1. ZnGa₃Al₁₂ (space group P4/mmm): DFT (PBEsol) density of states within about 0.4 eV of the Fermi energy 0.411 states/eV per atom
2. Mg₂ScSn₃ (space group Cmmm), (010) surface, d_slab = 21.4 Å: DFT (PBEsol) density of states within about 0.2 eV of the Fermi energy 0.479 states/eV per atom
3. BaAsP₂ (space group P1̄): B3PW91 calculated VBM–CBM gap 1.6 eV
4. Ta₅W₄Al (space group P4/mmm): EAM (force field) V/N 17 Å³ per atom
5. Fr4K2I3Cl3 (space group P-3m1): PET-MAD-S 1.6 (machine-learned potential) compression modulus 13 GPa
6. LuPd₂Si (space group Pnma): hybrid DFT (HSE06) (remark: doubtful: it includes the strain energy of another functional's geometry) formation energy from the elements -1.1 eV/atom
7. Sc₃NiGa₃Ge₂ (space group P31m), Si_Ge, substituted fraction x = 1/6: r2SCAN+rVV10 density of states within about 0.4 eV of the Fermi energy 0.448 states/eV per atom
8. LiNbTe₂ (space group P6₃/mmc): DFT (r2SCAN) calculated largest spacing between adjacent energy levels near the Fermi level 0.655 eV, calculated gap between the highest occupied and lowest unoccupied levels 0.655 eV
9. Rb2BaCd2Se2S2 (space group Cm): mBJ calculated VBM–CBM gap 2.9 eV
10. Ti2TaZn6 (space group P6/mmm), neutral Ti vacancy, 27-atom cell: DFT (r2SCAN) density of states within about 0.4 eV of the Fermi energy 0.603 states/eV per atom
11. HfSnS₂Te₂ (space group Imma), S_Sn⁰, 24 atoms per supercell: DFT (PBEsol) density of states within about 0.4 eV of the Fermi energy 0.309 states/eV per atom
12. TiNb (space group P4/mmm): SOGGA formation energy from the elements 0.1 eV/atom